DFT results

LaRh2Zn3 (P6/mmm), +1% uniaxial strain along [1-100]; HSE06 (remark: without LO-TO splitting); highest Γ-point phonon frequency 236 cm⁻¹
monoclinic ordered NiTe0.25S0.75 (Pm), +1.5% axial strain along [100] at fixed cross-section; rVV10 (remark: without LO-TO splitting); highest Γ-point phonon frequency 334 cm⁻¹